Relaxed structures from a DFT study of interstitial N at the Si core of the basal 30° Shockley partial in SiC (P63mc)

They can include metastable forms and reference structures, such as a clean host or a free molecule. Learned potentials proposed many of the starting structures, and made any amorphous part.

The defect in the perfect supercell (C448NSi448, charge -1), relaxed in r2SCAN:
897
Lattice="18.6574 -20.1532 -1.5388 18.6574 20.1532 1.5388 0 0 12.3107" pbc="T T T"
Si 17.756 -17.59 0
C 17.76 -15.701 0
Si 15.988 -15.099 0
Si 21.328 -15.105 0
C 15.987 -13.211 0
C 21.324 -13.212 0
Si 14.212 -12.588 0
Si 19.547 -12.586 0
Si 24.877 -12.592 0
C 14.213 -10.694 0
C 19.546 -10.69 0
C 24.878 -10.696 0
Si 10.661 -10.078 -0.001
Si 15.991 -10.071 0
Si 21.324 -10.072 0
Si 26.654 -10.076 0
C 10.662 -8.19 -0.001
C 15.991 -8.183 0
C 21.324 -8.183 0
C 26.655 -8.187 0
Si 7.112 -7.566 -0.002
Si 12.438 -7.556 0
Si 17.769 -7.554 0
Si 23.101 -7.555 0
Si 28.432 -7.558 0
C 7.118 -5.673 -0.004
C 12.439 -5.662 -0.001
C 17.769 -5.659 0
C 23.101 -5.661 0
C 28.432 -5.663 0
Si 5.34 -5.052 0.002
Si 10.662 -5.04 -0.001
Si 15.992 -5.038 0
Si 21.324 -5.038 0
Si 26.656 -5.039 0
Si 31.988 -5.04 0
C 5.342 -3.162 -0.002
C 10.663 -3.152 -0.001
C 21.323 -3.15 0
C 26.654 -3.151 0
C 31.985 -3.151 0
C 15.992 -3.15 0
Si 3.549 -2.535 0.023
Si 8.884 -2.521 0
Si 14.214 -2.52 0
Si 19.546 -2.52 0
Si 24.878 -2.521 0
Si 30.21 -2.52 -0.001
C 3.584 -0.62 -0.006
C 8.888 -0.626 -0.001
C 14.215 -0.626 0
C 19.546 -0.626 0
C 24.876 -0.627 0
C 30.204 -0.625 -0.001
C 35.512 -0.62 -0.017
Si 10.66 -0.002 -0.001
Si 15.991 -0.003 -0.001
Si 21.323 -0.004 0
Si 26.654 -0.003 0
Si 31.982 0 -0.001
Si 20.437 -17.617 1.526
C 15.101 -15.729 1.54
C 20.433 -15.715 1.539
Si 18.655 -15.099 1.543
C 13.324 -13.222 1.539
C 18.656 -13.209 1.54
C 23.991 -13.216 1.541
Si 16.879 -12.585 1.539
Si 22.212 -12.589 1.539
C 11.549 -10.7 1.539
C 16.879 -10.691 1.539
C 22.213 -10.693 1.539
Si 13.325 -10.073 1.539
Si 18.658 -10.071 1.539
Si 23.989 -10.074 1.539
C 7.999 -8.196 1.539
C 13.326 -8.185 1.539
C 18.657 -8.182 1.539
C 23.99 -8.185 1.539
C 29.32 -8.19 1.538
Si 9.773 -7.559 1.539
Si 15.103 -7.554 1.539
Si 20.435 -7.554 1.538
Si 25.767 -7.557 1.538
C 9.777 -5.666 1.539
C 15.104 -5.66 1.539
C 20.435 -5.66 1.538
C 25.766 -5.662 1.538
C 31.097 -5.665 1.539
Si 7.998 -5.043 1.539
Si 13.326 -5.038 1.539
Si 18.658 -5.037 1.538
Si 23.99 -5.039 1.538
Si 29.322 -5.04 1.538
C 8.001 -3.155 1.539
C 13.327 -3.15 1.539
C 23.989 -3.151 1.538
C 29.32 -3.151 1.538
C 18.658 -3.15 1.538
Si 6.219 -2.522 1.538
Si 11.549 -2.52 1.539
Si 16.88 -2.52 1.538
Si 22.212 -2.52 1.538
Si 27.544 -2.52 1.538
Si 32.876 -2.518 1.539
N 1.496 -1.342 1.539
C 6.228 -0.624 1.538
C 11.551 -0.625 1.539
C 16.88 -0.626 1.538
C 22.211 -0.627 1.538
C 27.541 -0.626 1.538
C 32.866 -0.622 1.539
C 0.742 -0.131 1.538
Si 2.638 -0.018 1.539
Si 7.995 -0.001 1.538
Si 13.325 -0.003 1.538
Si 18.657 -0.004 1.538
Si 23.988 -0.004 1.538
Si 29.318 -0.002 1.538
Si 34.648 0.001 1.539
C 2.706 1.94 1.539
C 8 1.89 1.538
C 13.327 1.886 1.538
C 18.657 1.884 1.538
C 23.988 1.884 1.538
C 29.317 1.887 1.538
C 34.644 1.898 1.539
Si 4.453 2.545 1.538
Si 9.772 2.518 1.538
Si 15.102 2.515 1.538
Si 20.434 2.513 1.538
Si 25.765 2.515 1.538
Si 31.095 2.52 1.539
C 4.458 4.443 1.538
C 9.775 4.414 1.538
C 15.103 4.409 1.538
C 20.434 4.406 1.538
C 25.765 4.409 1.538
C 31.095 4.416 1.539
Si 7.997 5.039 1.538
Si 13.325 5.034 1.538
Si 18.657 5.03 1.538
Si 23.989 5.03 1.538
Si 29.319 5.037 1.538
C 7.997 6.93 1.538
C 13.326 6.922 1.538
C 18.657 6.916 1.538
C 23.989 6.917 1.538
C 29.318 6.925 1.538
Si 16.879 7.548 1.538
Si 22.212 7.545 1.538
Si 11.549 7.555 1.538
Si 27.542 7.554 1.538
C 11.549 9.45 1.538
C 16.878 9.439 1.538
C 22.214 9.435 1.536
C 27.542 9.448 1.538
Si 13.326 10.072 1.538
Si 18.657 10.058 1.538
Si 23.993 10.058 1.534
C 18.655 11.939 1.536
C 23.998 11.937 1.53
C 13.327 11.96 1.538
Si 15.105 12.589 1.538
Si 20.437 12.562 1.533
C 20.438 14.441 1.534
C 15.105 14.484 1.538
Si 18.648 15.054 1.523
C 18.639 16.922 1.531
Si 16.894 17.63 1.545
Si 18.588 -20.021 1.58
C 18.619 -18.154 1.575
Si 17.751 -17.58 3.099
C 17.756 -15.696 3.094
Si 15.984 -15.097 3.082
Si 21.321 -15.107 3.076
C 15.986 -13.21 3.078
C 21.324 -13.216 3.079
Si 14.212 -12.588 3.078
Si 19.547 -12.585 3.078
Si 24.877 -12.592 3.079
C 14.213 -10.694 3.077
C 19.547 -10.69 3.078
C 24.878 -10.696 3.078
Si 10.661 -10.078 3.078
Si 15.991 -10.071 3.078
Si 21.324 -10.072 3.078
Si 26.655 -10.076 3.078
C 10.662 -8.19 3.078
C 15.992 -8.183 3.077
C 21.324 -8.183 3.078
C 26.655 -8.187 3.077
Si 7.112 -7.566 3.079
Si 12.438 -7.556 3.078
Si 17.769 -7.553 3.077
Si 23.101 -7.555 3.077
Si 28.432 -7.558 3.077
C 7.118 -5.673 3.081
C 12.44 -5.662 3.078
C 17.769 -5.659 3.077
C 23.101 -5.661 3.077
C 28.432 -5.663 3.077
Si 5.34 -5.052 3.075
Si 10.662 -5.04 3.078
Si 15.992 -5.037 3.077
Si 21.324 -5.038 3.077
Si 26.656 -5.039 3.077
Si 31.988 -5.04 3.077
C 5.342 -3.162 3.079
C 10.663 -3.152 3.078
C 21.323 -3.15 3.077
C 26.654 -3.151 3.077
C 31.985 -3.151 3.078
C 15.992 -3.15 3.077
Si 3.549 -2.535 3.054
Si 8.884 -2.521 3.078
Si 14.214 -2.52 3.078
Si 19.546 -2.52 3.077
Si 24.878 -2.521 3.077
Si 30.21 -2.52 3.078
C 3.584 -0.62 3.083
C 8.888 -0.626 3.078
C 14.215 -0.626 3.077
C 19.546 -0.626 3.077
C 24.876 -0.627 3.077
C 30.204 -0.625 3.078
C 35.512 -0.62 3.094
Si 5.335 0.006 3.079
Si 10.66 -0.002 3.078
Si 15.991 -0.003 3.077
Si 21.323 -0.004 3.077
Si 26.654 -0.003 3.077
Si 31.982 0 3.078
C 5.341 1.9 3.077
C 10.662 1.887 3.078
C 15.992 1.885 3.077
C 21.323 1.883 3.077
C 26.653 1.885 3.077
C 31.98 1.891 3.078
Si 7.109 2.522 3.078
Si 12.437 2.517 3.078
Si 17.768 2.514 3.077
Si 23.1 2.514 3.077
Si 28.43 2.517 3.077
Si 33.759 2.526 3.079
C 7.113 4.42 3.079
C 12.438 4.411 3.078
C 17.768 4.407 3.077
C 23.1 4.407 3.077
C 28.43 4.412 3.077
Si 5.335 5.047 3.078
Si 10.661 5.036 3.078
Si 15.991 5.031 3.077
Si 21.323 5.029 3.077
Si 26.654 5.033 3.077
Si 31.983 5.041 3.078
C 10.662 6.925 3.078
C 15.991 6.918 3.077
C 21.323 6.915 3.077
C 26.654 6.92 3.077
Si 19.546 7.545 3.077
Si 24.878 7.548 3.077
Si 8.884 7.558 3.078
Si 14.213 7.551 3.077
Si 30.206 7.558 3.078
C 14.213 9.444 3.077
C 19.546 9.435 3.077
C 24.879 9.44 3.077
C 8.885 9.453 3.078
Si 10.662 10.075 3.077
Si 15.99 10.064 3.077
Si 21.326 10.056 3.077
Si 26.654 10.07 3.077
C 15.989 11.949 3.077
C 21.331 11.937 3.077
Si 23.125 12.548 3.077
Si 12.44 12.594 3.077
Si 17.767 12.569 3.077
C 23.153 14.411 3.077
C 17.764 14.454 3.077
Si 21.385 14.988 3.077
Si 15.997 15.109 3.077
C 21.439 16.793 3.077
C 15.992 17.001 3.077
Si 19.633 17.283 3.077
Si 18.655 -20.149 4.608
C 18.65 -18.253 4.616
Si 20.431 -17.631 4.611
C 15.097 -15.731 4.618
C 20.431 -15.73 4.615
Si 18.656 -15.097 4.622
C 13.324 -13.222 4.617
C 18.659 -13.209 4.62
C 23.989 -13.223 4.617
Si 16.88 -12.586 4.617
Si 22.212 -12.591 4.617
C 11.549 -10.7 4.617
C 16.88 -10.692 4.617
C 22.213 -10.694 4.617
Si 13.325 -10.074 4.617
Si 18.658 -10.07 4.616
Si 23.989 -10.074 4.617
C 7.999 -8.195 4.619
C 13.326 -8.186 4.617
C 18.657 -8.182 4.616
C 23.989 -8.185 4.616
C 29.32 -8.19 4.616
Si 9.774 -7.559 4.617
Si 15.103 -7.554 4.616
Si 20.435 -7.554 4.616
Si 25.766 -7.557 4.616
C 9.776 -5.665 4.618
C 15.104 -5.66 4.616
C 20.435 -5.66 4.616
C 25.766 -5.662 4.616
C 31.097 -5.665 4.616
Si 7.998 -5.041 4.617
Si 13.326 -5.038 4.617
Si 18.658 -5.037 4.616
Si 23.99 -5.039 4.616
Si 29.321 -5.04 4.616
C 8 -3.153 4.618
C 13.327 -3.15 4.617
C 23.989 -3.151 4.616
C 29.319 -3.151 4.616
C 18.658 -3.15 4.616
Si 6.219 -2.522 4.612
Si 11.549 -2.52 4.617
Si 16.88 -2.52 4.616
Si 22.212 -2.52 4.616
Si 27.544 -2.521 4.616
Si 32.877 -2.519 4.617
C 0.872 -0.612 4.59
C 6.228 -0.625 4.619
C 11.551 -0.625 4.617
C 16.881 -0.626 4.616
C 22.211 -0.627 4.616
C 27.54 -0.626 4.616
C 32.859 -0.623 4.622
Si 2.664 -0.002 4.591
Si 7.996 -0.003 4.618
Si 13.325 -0.003 4.617
Si 18.657 -0.004 4.616
Si 23.988 -0.004 4.616
Si 29.318 -0.002 4.617
Si 34.635 0.003 4.624
C 2.66 1.894 4.611
C 7.999 1.889 4.617
C 13.327 1.886 4.617
C 18.657 1.884 4.616
C 23.988 1.884 4.616
C 29.316 1.887 4.616
C 34.639 1.9 4.623
Si 4.439 2.52 4.61
Si 9.772 2.518 4.617
Si 15.102 2.515 4.616
Si 20.434 2.513 4.616
Si 25.765 2.515 4.616
Si 31.094 2.52 4.617
C 4.442 4.42 4.614
C 9.774 4.414 4.617
C 15.103 4.409 4.616
C 20.434 4.406 4.616
C 25.765 4.409 4.616
C 31.093 4.416 4.616
Si 7.996 5.038 4.617
Si 13.326 5.033 4.617
Si 18.657 5.03 4.616
Si 23.988 5.03 4.616
Si 29.318 5.037 4.616
C 7.997 6.929 4.617
C 13.326 6.922 4.617
C 18.657 6.916 4.617
C 23.989 6.917 4.617
C 29.318 6.926 4.617
Si 16.879 7.548 4.616
Si 22.212 7.545 4.617
Si 11.549 7.555 4.616
Si 27.542 7.554 4.617
C 11.55 9.45 4.616
C 16.878 9.439 4.616
C 22.214 9.435 4.618
C 27.542 9.448 4.617
Si 13.326 10.072 4.616
Si 18.657 10.058 4.617
Si 23.992 10.058 4.621
C 18.655 11.939 4.619
C 23.998 11.937 4.625
C 13.327 11.96 4.616
Si 15.105 12.589 4.616
Si 20.437 12.562 4.622
C 20.438 14.441 4.62
C 15.105 14.484 4.616
Si 18.648 15.054 4.632
C 18.639 16.922 4.624
Si 16.894 17.63 4.61
Si 3.545 -2.519 6.147
Si 21.321 15.106 6.148
C 21.317 16.997 6.145
Si 19.542 17.637 6.121
Si 17.768 -17.627 6.155
C 17.765 -15.728 6.155
Si 15.989 -15.108 6.155
Si 21.32 -15.112 6.155
C 15.991 -13.218 6.155
C 21.323 -13.219 6.155
Si 14.214 -12.591 6.155
Si 19.549 -12.583 6.155
Si 24.876 -12.595 6.155
C 14.215 -10.696 6.155
C 19.548 -10.689 6.155
C 24.878 -10.698 6.155
Si 10.661 -10.077 6.155
Si 15.992 -10.072 6.155
Si 21.325 -10.071 6.155
Si 26.654 -10.077 6.155
C 10.662 -8.189 6.156
C 15.992 -8.183 6.155
C 21.324 -8.183 6.155
C 26.654 -8.188 6.155
Si 7.108 -7.56 6.155
Si 12.438 -7.556 6.155
Si 17.769 -7.553 6.155
Si 23.101 -7.555 6.155
Si 28.432 -7.558 6.155
C 7.108 -5.666 6.155
C 12.439 -5.662 6.156
C 17.769 -5.659 6.155
C 23.101 -5.66 6.155
C 28.431 -5.664 6.155
Si 5.328 -5.041 6.153
Si 10.661 -5.039 6.156
Si 15.992 -5.037 6.155
Si 21.324 -5.038 6.155
Si 26.655 -5.039 6.155
Si 31.986 -5.04 6.156
C 5.327 -3.153 6.152
C 10.663 -3.151 6.156
C 21.323 -3.15 6.155
C 26.654 -3.151 6.155
C 31.984 -3.152 6.155
C 15.993 -3.15 6.155
Si 8.883 -2.52 6.156
Si 14.215 -2.519 6.155
Si 19.546 -2.52 6.155
Si 24.878 -2.521 6.155
Si 30.209 -2.52 6.155
C 3.544 -0.624 6.151
C 8.887 -0.625 6.157
C 14.216 -0.626 6.155
C 19.546 -0.626 6.155
C 24.875 -0.627 6.155
C 30.201 -0.625 6.157
C 35.532 -0.622 6.156
Si 5.323 -0.004 6.151
Si 10.66 -0.002 6.156
Si 15.992 -0.003 6.155
Si 21.323 -0.004 6.155
Si 26.652 -0.003 6.155
Si 31.978 0 6.158
C 5.327 1.889 6.154
C 10.662 1.887 6.156
C 15.992 1.885 6.155
C 21.323 1.883 6.155
C 26.652 1.885 6.155
C 31.977 1.891 6.157
Si 7.103 2.517 6.154
Si 12.437 2.517 6.155
Si 17.768 2.514 6.155
Si 23.1 2.514 6.155
Si 28.429 2.517 6.155
Si 33.754 2.525 6.157
C 7.107 4.415 6.155
C 12.438 4.411 6.155
C 17.768 4.407 6.155
C 23.1 4.407 6.155
C 28.429 4.412 6.155
Si 5.328 5.038 6.154
Si 10.66 5.035 6.155
Si 15.991 5.032 6.155
Si 21.323 5.029 6.155
Si 26.653 5.033 6.155
Si 31.98 5.041 6.156
C 10.662 6.925 6.155
C 15.991 6.919 6.156
C 21.323 6.915 6.156
C 26.654 6.921 6.155
Si 19.546 7.546 6.156
Si 24.878 7.548 6.157
Si 8.884 7.557 6.155
Si 14.214 7.552 6.155
Si 30.206 7.558 6.155
C 14.214 9.445 6.155
C 19.547 9.438 6.156
C 24.88 9.439 6.159
C 8.886 9.453 6.155
Si 10.662 10.075 6.155
Si 15.991 10.066 6.155
Si 21.326 10.06 6.158
Si 26.654 10.071 6.157
C 21.327 11.943 6.16
C 15.989 11.951 6.156
Si 12.44 12.594 6.155
Si 17.767 12.573 6.162
Si 23.102 12.584 6.154
C 17.762 14.457 6.169
C 23.102 14.479 6.152
Si 15.995 15.109 6.157
C 15.995 16.999 6.153
Si 18.655 -20.149 7.703
C 18.65 -18.253 7.694
Si 20.431 -17.631 7.699
C 15.097 -15.731 7.692
C 20.431 -15.73 7.695
Si 18.656 -15.097 7.688
C 13.324 -13.222 7.694
C 18.659 -13.209 7.69
C 23.989 -13.223 7.693
Si 16.88 -12.586 7.693
Si 22.212 -12.591 7.693
C 11.55 -10.7 7.694
C 16.88 -10.692 7.693
C 22.213 -10.694 7.693
Si 13.326 -10.074 7.694
Si 18.658 -10.07 7.694
Si 23.989 -10.074 7.693
C 7.997 -8.192 7.694
C 13.327 -8.186 7.694
C 18.657 -8.182 7.694
C 23.989 -8.185 7.694
C 29.319 -8.19 7.694
Si 9.773 -7.558 7.694
Si 15.103 -7.554 7.694
Si 20.435 -7.554 7.694
Si 25.766 -7.557 7.694
C 9.773 -5.664 7.694
C 15.104 -5.66 7.694
C 20.435 -5.66 7.694
C 25.766 -5.662 7.694
C 31.096 -5.665 7.694
Si 7.994 -5.04 7.694
Si 13.327 -5.038 7.694
Si 18.658 -5.037 7.694
Si 23.99 -5.039 7.694
Si 29.32 -5.04 7.694
C 7.994 -3.152 7.694
C 13.328 -3.15 7.694
C 23.989 -3.151 7.694
C 29.319 -3.152 7.694
C 18.658 -3.15 7.694
Si 6.211 -2.52 7.694
Si 11.55 -2.52 7.694
Si 16.881 -2.52 7.694
Si 22.212 -2.52 7.694
Si 27.543 -2.521 7.694
Si 32.875 -2.519 7.694
C 0.881 -0.62 7.694
C 6.214 -0.625 7.694
C 11.552 -0.625 7.694
C 16.881 -0.626 7.694
C 22.211 -0.627 7.694
C 27.538 -0.626 7.694
C 32.868 -0.623 7.694
Si 2.661 -0.001 7.694
Si 7.991 -0.003 7.694
Si 13.326 -0.002 7.694
Si 18.657 -0.004 7.694
Si 23.988 -0.004 7.694
Si 29.314 -0.002 7.694
Si 34.649 0.003 7.694
C 2.66 1.892 7.694
C 7.994 1.887 7.694
C 13.327 1.886 7.694
C 18.657 1.884 7.694
C 23.988 1.884 7.694
C 29.314 1.887 7.694
C 34.644 1.895 7.694
Si 4.438 2.518 7.694
Si 9.77 2.517 7.694
Si 15.103 2.515 7.694
Si 20.434 2.514 7.694
Si 25.765 2.515 7.694
Si 31.09 2.521 7.694
C 4.441 4.417 7.694
C 9.772 4.413 7.694
C 15.103 4.409 7.694
C 20.434 4.406 7.694
C 25.765 4.409 7.694
C 31.091 4.416 7.694
Si 7.994 5.036 7.694
Si 13.326 5.034 7.694
Si 18.657 5.03 7.694
Si 23.988 5.031 7.694
Si 29.317 5.037 7.694
C 7.997 6.927 7.694
C 13.326 6.922 7.694
C 18.657 6.917 7.694
C 23.988 6.917 7.695
C 29.317 6.926 7.694
Si 22.212 7.547 7.695
Si 11.55 7.555 7.694
Si 16.88 7.55 7.694
Si 27.542 7.554 7.694
C 16.881 9.443 7.694
C 22.214 9.439 7.696
C 27.543 9.448 7.695
C 11.55 9.45 7.694
Si 13.327 10.073 7.694
Si 18.66 10.064 7.695
Si 23.99 10.069 7.695
C 18.66 11.949 7.697
C 13.327 11.961 7.694
C 23.99 11.956 7.695
Si 15.105 12.591 7.694
Si 20.436 12.587 7.694
C 15.103 14.486 7.695
C 20.436 14.481 7.693
Si 18.66 15.112 7.692
C 18.659 17.003 7.684
Si 16.884 17.634 7.691
Si 17.751 -17.58 9.211
C 17.756 -15.696 9.217
Si 15.984 -15.097 9.228
Si 21.321 -15.107 9.234
C 15.986 -13.21 9.232
C 21.324 -13.216 9.231
Si 14.212 -12.588 9.233
Si 19.547 -12.585 9.232
Si 24.877 -12.592 9.231
C 14.213 -10.694 9.233
C 19.547 -10.69 9.232
C 24.878 -10.696 9.231
Si 10.661 -10.078 9.232
Si 15.991 -10.071 9.232
Si 21.324 -10.072 9.232
Si 26.654 -10.076 9.232
C 10.663 -8.189 9.232
C 15.992 -8.183 9.232
C 21.324 -8.183 9.232
C 26.655 -8.187 9.232
Si 7.108 -7.56 9.232
Si 12.438 -7.556 9.232
Si 17.769 -7.553 9.233
Si 23.101 -7.555 9.232
Si 28.432 -7.558 9.233
C 7.108 -5.666 9.233
C 12.439 -5.662 9.232
C 17.769 -5.659 9.233
C 23.101 -5.661 9.232
C 28.431 -5.663 9.233
Si 5.328 -5.041 9.235
Si 10.661 -5.039 9.232
Si 15.992 -5.037 9.233
Si 21.324 -5.038 9.233
Si 26.655 -5.04 9.233
Si 31.986 -5.04 9.232
C 5.327 -3.153 9.235
C 10.663 -3.151 9.232
C 21.323 -3.15 9.233
C 26.654 -3.151 9.233
C 31.984 -3.152 9.232
C 15.993 -3.15 9.233
Si 3.545 -2.519 9.241
Si 8.883 -2.52 9.232
Si 14.215 -2.52 9.233
Si 19.546 -2.52 9.233
Si 24.878 -2.521 9.233
Si 30.209 -2.52 9.232
C 3.544 -0.624 9.237
C 8.887 -0.625 9.23
C 14.216 -0.626 9.233
C 19.546 -0.626 9.233
C 24.875 -0.627 9.233
C 30.201 -0.625 9.231
C 35.532 -0.622 9.232
Si 5.323 -0.004 9.237
Si 10.66 -0.002 9.232
Si 15.992 -0.003 9.233
Si 21.323 -0.004 9.233
Si 26.652 -0.003 9.233
Si 31.978 0 9.23
C 5.327 1.889 9.234
C 10.662 1.887 9.232
C 15.992 1.885 9.233
C 21.322 1.883 9.233
C 26.651 1.885 9.233
C 31.977 1.891 9.23
Si 7.103 2.517 9.234
Si 12.437 2.517 9.232
Si 17.768 2.514 9.233
Si 23.099 2.514 9.233
Si 28.429 2.517 9.233
Si 33.754 2.525 9.23
C 7.107 4.415 9.233
C 12.438 4.411 9.232
C 17.768 4.407 9.232
C 23.099 4.406 9.233
C 28.429 4.412 9.233
Si 5.328 5.038 9.234
Si 10.66 5.036 9.232
Si 15.991 5.032 9.233
Si 21.323 5.03 9.232
Si 26.653 5.034 9.233
Si 31.981 5.041 9.232
C 10.662 6.925 9.232
C 15.991 6.92 9.233
C 21.323 6.916 9.233
C 26.653 6.922 9.233
Si 19.547 7.547 9.233
Si 8.884 7.557 9.232
Si 14.215 7.553 9.233
Si 24.877 7.551 9.233
Si 30.206 7.558 9.232
C 14.216 9.448 9.233
C 19.549 9.439 9.233
C 24.878 9.445 9.233
C 8.886 9.453 9.232
Si 10.662 10.075 9.232
Si 15.993 10.071 9.233
Si 21.325 10.067 9.233
Si 26.654 10.073 9.233
C 15.994 11.959 9.233
C 21.325 11.955 9.233
Si 12.439 12.594 9.233
Si 17.772 12.59 9.233
Si 23.101 12.591 9.233
C 17.772 14.486 9.233
C 23.1 14.485 9.233
Si 15.995 15.113 9.233
Si 21.322 15.113 9.233
C 15.993 17.001 9.233
C 21.32 17 9.233
Si 19.542 17.634 9.233
Si 18.588 -20.021 10.73
C 18.619 -18.154 10.735
Si 20.437 -17.617 10.784
C 15.101 -15.729 10.77
C 20.434 -15.715 10.771
Si 18.655 -15.099 10.767
C 13.324 -13.222 10.771
C 18.656 -13.209 10.77
C 23.991 -13.216 10.769
Si 16.879 -12.585 10.771
Si 22.212 -12.589 10.771
C 11.549 -10.7 10.771
C 16.879 -10.691 10.771
C 22.212 -10.693 10.771
Si 13.325 -10.073 10.771
Si 18.658 -10.071 10.771
Si 23.989 -10.074 10.771
C 8 -8.195 10.769
C 13.326 -8.185 10.771
C 18.658 -8.182 10.771
C 23.99 -8.185 10.771
C 29.32 -8.19 10.771
Si 9.774 -7.559 10.77
Si 15.103 -7.554 10.771
Si 20.435 -7.554 10.771
Si 25.767 -7.557 10.771
C 9.776 -5.665 10.77
C 15.104 -5.66 10.771
C 20.435 -5.66 10.771
C 25.766 -5.662 10.771
C 31.097 -5.665 10.772
Si 7.998 -5.041 10.77
Si 13.326 -5.038 10.771
Si 18.658 -5.038 10.771
Si 23.99 -5.039 10.771
Si 29.321 -5.04 10.772
C 8 -3.153 10.77
C 13.327 -3.15 10.771
C 23.989 -3.151 10.771
C 29.319 -3.151 10.771
C 18.658 -3.15 10.771
Si 6.219 -2.522 10.775
Si 11.549 -2.52 10.771
Si 16.88 -2.52 10.771
Si 22.212 -2.521 10.771
Si 27.544 -2.521 10.771
Si 32.877 -2.519 10.771
C 0.872 -0.612 10.797
C 6.228 -0.625 10.769
C 11.551 -0.625 10.771
C 16.881 -0.626 10.771
C 22.211 -0.627 10.771
C 27.54 -0.626 10.771
C 32.859 -0.623 10.765
Si 2.664 -0.002 10.797
Si 7.996 -0.003 10.77
Si 13.325 -0.003 10.771
Si 18.657 -0.004 10.771
Si 23.988 -0.004 10.772
Si 29.318 -0.002 10.771
Si 34.635 0.003 10.764
C 2.66 1.894 10.777
C 7.999 1.889 10.77
C 13.327 1.886 10.771
C 18.657 1.884 10.771
C 23.988 1.884 10.771
C 29.316 1.887 10.771
C 34.639 1.9 10.765
Si 4.439 2.52 10.778
Si 9.772 2.518 10.771
Si 15.102 2.515 10.771
Si 20.434 2.513 10.771
Si 25.765 2.515 10.772
Si 31.094 2.52 10.771
C 4.442 4.42 10.773
C 9.774 4.414 10.771
C 15.103 4.409 10.771
C 20.434 4.406 10.771
C 25.765 4.409 10.772
C 31.093 4.416 10.771
Si 7.996 5.038 10.771
Si 13.326 5.034 10.771
Si 18.657 5.03 10.771
Si 23.988 5.031 10.771
Si 29.318 5.037 10.772
C 7.997 6.929 10.77
C 13.326 6.922 10.771
C 18.657 6.917 10.771
C 23.988 6.917 10.771
C 29.318 6.926 10.771
Si 22.212 7.547 10.77
Si 11.549 7.555 10.771
Si 16.88 7.55 10.771
Si 27.542 7.554 10.771
C 16.881 9.443 10.771
C 22.214 9.439 10.769
C 27.543 9.448 10.771
C 11.55 9.45 10.771
Si 13.327 10.073 10.771
Si 18.66 10.064 10.77
Si 23.99 10.069 10.771
C 18.66 11.949 10.768
C 13.327 11.961 10.771
C 23.99 11.956 10.77
Si 15.105 12.591 10.771
Si 20.436 12.587 10.771
C 15.103 14.486 10.771
C 20.436 14.481 10.772
Si 18.66 15.112 10.773
C 18.66 17.003 10.781
Si 16.884 17.634 10.774
Si 5.335 0.006 12.309
C 5.341 1.9 12.31
C 10.662 1.887 12.31
C 15.992 1.885 12.31
C 21.322 1.883 12.31
C 26.653 1.885 12.31
C 31.98 1.891 12.31
Si 7.109 2.522 12.309
Si 12.437 2.517 12.31
Si 17.768 2.514 12.31
Si 23.1 2.514 12.31
Si 28.43 2.517 12.31
Si 33.759 2.526 12.309
C 7.113 4.42 12.309
C 12.438 4.411 12.31
C 17.768 4.407 12.31
C 23.1 4.407 12.31
C 28.43 4.412 12.31
Si 5.335 5.047 12.31
Si 10.661 5.036 12.31
Si 15.991 5.032 12.31
Si 21.323 5.029 12.31
Si 26.654 5.033 12.31
Si 31.983 5.041 12.31
C 10.662 6.925 12.31
C 15.991 6.919 12.31
C 21.323 6.915 12.309
C 26.654 6.92 12.31
Si 19.546 7.546 12.309
Si 24.878 7.548 12.308
Si 8.884 7.558 12.31
Si 14.214 7.552 12.31
Si 30.206 7.558 12.31
C 14.213 9.445 12.31
C 19.547 9.438 12.309
C 24.88 9.439 12.306
C 8.885 9.453 12.31
Si 10.662 10.075 12.31
Si 15.991 10.066 12.31
Si 21.326 10.06 12.307
Si 26.654 10.071 12.309
C 21.327 11.943 12.305
C 15.989 11.951 12.309
Si 12.44 12.594 12.31
Si 17.767 12.573 12.303
Si 23.102 12.584 12.311
C 17.762 14.457 12.296
C 23.102 14.479 12.313
Si 15.995 15.109 12.309
Si 21.321 15.106 12.318
C 15.995 16.999 12.312
C 21.317 16.997 12.321
Si 19.542 17.637 12.345
